formula	case	theory	remark	closest Cl···H contact, Cl of the molecule to H of an inhibitor [Å]	precursor Mo height above the top non-hydrogen atom of the undisturbed layer [Å]	net Bader charge of the adsorbed molecule [e]
amorphous Si3N4 with 4.3 NH2 and 4.3 NH per nm²	MoCl5 adsorbed on a full inhibitor layer of 2,2,6,6-tetramethyl-3,5-heptanedione (enol) (bound by Hthd + NH2* → C11H19O2* + NH3; 1.7 per nm²), 1.16 nm² cell	r2SCAN+rVV10	its electronic state is in doubt; one patch of a glass that a learned potential made; the slab has a lower form	2.70	1.8	-0.33